## TaGe2 [P6222], compare: mixture
RPBE against the same mixture relaxed again results
RPBE energy relative to the mixture of competing phases: -1 meV per atom

## Ni4Sb3Te5 [R3], compare: mixture
RPBE against the same mixture relaxed again results
RPBE energy relative to the mixture of competing phases: 72 meV per atom